DFT results

In4BiSb2Se in I-42m | PET-OMAD-S (machine-learned potential) (remark: without LO-TO splitting) | highest Γ-point phonon frequency: 175 cm⁻¹
Au2ZnSnSTe3 in Cm | PET-OMat-S (machine-learned potential) (remark: without LO-TO splitting) | highest Γ-point phonon frequency: 245 cm⁻¹